Within CCSD(T)//PBE0-D3(BJ), the gas-phase reaction GaMe3(NH2Me) → GaMe3 + MeNH2 is found to have a BDE at 298 K of 82.3 kJ/mol.
Within r2SCAN-D4//PBE0-D3(BJ), the gas-phase reaction SnH3(NMe2) → SnH3 + NMe2 (remark: not checked against measurements) is found to have a BDE at 298 K of 222.8 kJ/mol.
the gas-phase reaction PH2(OtBu) → PH2 + OtBu was studied in ωB97M(2)//PBE0-D3(BJ) (remark: not checked against measurements), where its BDE at 298 K equals 334.8 kJ/mol.
the gas-phase reaction B(SiMe3)Cl2 → BCl2 + SiMe3 was studied in ωB97M(2)//PBE0-D3(BJ) (remark: not checked against measurements), where its BDE at 298 K equals 376.7 kJ/mol.
Within r2SCAN-D4//PBE0-D3(BJ), the gas-phase reaction InBr3(NCMe) → InBr3 + MeCN (NCMe: acetonitrile) (remark: this method missed its lab check) is found to have a BDE at 298 K of 79.2 kJ/mol.
the gas-phase reaction PtI3 → PtI2 + I was studied in CCSD(T)//PBE0-D3(BJ) (remark: not checked against measurements; spin-orbit coupling is treated only roughly; a large T1 diagnostic; the program warned about an electronic state), where its BDE at 298 K equals 151.0 kJ/mol.
the gas-phase reaction GaCl3(SMe2) → GaCl3 + Me2S was studied in ωB97M-V//PBE0-D3(BJ) (remark: this method missed its lab check), where its BDE at 298 K equals 110.0 kJ/mol, its ΔG (298 K, 1 bar) equals 64 kJ/mol, its ΔG (500 K, 1 bar) equals 31 kJ/mol and its ΔG (700 K, 1 bar) equals -1 kJ/mol.
the gas-phase reaction GaMe2(NSi2H6) → GaMe2 + NSi2H6 (NSi2H6: disilylamido) was studied in CCSD(T)//PBE0-D3(BJ) (remark: not checked against measurements), where its BDE at 298 K equals 433.0 kJ/mol.
Within ωB97M-V//PBE0-D3(BJ), the gas-phase reaction ZrFCl3 → ZrCl3 + F (remark: not checked against measurements) is found to have a BDE at 298 K of 629.7 kJ/mol, a ΔG (298 K, 1 bar) of 589 kJ/mol, a ΔG (500 K, 1 bar) of 562 kJ/mol and a ΔG (700 K, 1 bar) of 536 kJ/mol.
Within ωB97M-V//PBE0-D3(BJ), the gas-phase reaction Mg(tBu)Cl → MgCl + tBu (remark: not checked against measurements) is found to have a BDE at 298 K of 207.0 kJ/mol, a ΔG (298 K, 1 bar) of 156 kJ/mol, a ΔG (500 K, 1 bar) of 120 kJ/mol and a ΔG (700 K, 1 bar) of 84 kJ/mol.
Within PBE0-D3(BJ), the gas-phase reaction Pt(MeCp)Me3 → PtMe3 + MeCp (remark: not checked against measurements) is found to have a BDE at 298 K of 291.8 kJ/mol and a ΔS of reaction at T = 298 K and p = 1 bar of 219 J/(mol K).
the gas-phase reaction AsMe3 → AsMe2 + Me was studied in ωB97M(2)//PBE0-D3(BJ), where its BDE at 298 K equals 279.4 kJ/mol.
the gas-phase reaction AlF3(OH2) → AlF3 + H2O was studied in r2SCAN-D4//PBE0-D3(BJ) (remark: this method missed its lab check), where its BDE at 298 K equals 127.4 kJ/mol.
Within PBE0-D3(BJ), the gas-phase reaction GeF4(AsH3) → GeF4 + AsH3 (remark: not checked against measurements; a ligand is only loosely held) is found to have a BDE at 298 K of 7.0 kJ/mol and a ΔS of reaction at T = 298 K and p = 1 bar of 103 J/(mol K).
the gas-phase reaction AlH3(NH2Me) → AlH3 + MeNH2 was studied in ωB97M-V//PBE0-D3(BJ) (remark: this method missed its lab check), where its BDE at 298 K equals 127.3 kJ/mol, its ΔG (298 K, 1 bar) equals 86 kJ/mol, its ΔG (500 K, 1 bar) equals 57 kJ/mol and its ΔG (700 K, 1 bar) equals 30 kJ/mol.
the gas-phase reaction TiCl3(OtBu) → TiCl2(OtBu) + Cl was studied in ωB97M(2)//PBE0-D3(BJ), where its BDE at 298 K equals 395.9 kJ/mol.